DFT results

According to TASK on r2SCAN geometries, heavily beryllium-doped GaAlAs2 (P-4m2) with 12.5% gallium-site substitution (1.4×10²¹ cm⁻³) (ordered alloy phase, periodic dopants in the neutral charge state, undoped r2SCAN lattice vectors, spin-orbit effects omitted) (remark: the same calculation in HSE06 missed its lab check) has an optical effective mass along c (undoped host with as many holes in rigid bands) of 0.503 m_e and an optical effective mass perpendicular to c (undoped host with as many holes in rigid bands) of 0.503 m_e.
At the DFT-r2SCAN level, W_Sn-doped Zn2SnO4 (P4122) at 6.25% Sn-site occupancy, 7.7×10²⁰ cm⁻³ (non-SOC calculation, ordered array of neutral impurities, host at its undoped r2SCAN lattice constants) (remark: the same calculation in HSE06 missed its lab check; dopant states pin the Fermi level, so the carrier count is an estimate) shows an optical effective mass along c (undoped host with as many electrons in rigid bands) of 0.394 m_e and an optical effective mass perpendicular to c (undoped host with as many electrons in rigid bands) of 0.388 m_e.
At the DFT-r2SCAN level, InAlP2 (space group P-4m2) in which Zn replaces 6.25% of the In atoms (6.8×10²⁰ cm⁻³) (ordered alloy phase, periodic dopants in the neutral charge state, undoped r2SCAN lattice vectors, spin-orbit effects omitted) (remark: the same calculation in HSE06 missed its lab check) shows an optical effective mass along c (undoped host with as many holes in rigid bands) of 0.747 m_e and an optical effective mass perpendicular to c (undoped host with as many holes in rigid bands) of 0.625 m_e.
At the TASK on r2SCAN+rVV10 geometries level, 2H-MoS2 (space group P63/mmc) with V replacing 3.12% of the Mo atoms (5.8×10²⁰ cm⁻³) (neutral dopants periodically arranged in the layered bulk, cell fixed to the undoped r2SCAN+rVV10 one, spin-orbit interaction omitted) (remark: the same calculation in HSE06 missed its lab check) shows an optical effective mass along c (undoped host with as many holes in rigid bands) of 1.05 m_e and an optical effective mass perpendicular to c (undoped host with as many holes in rigid bands) of 0.727 m_e.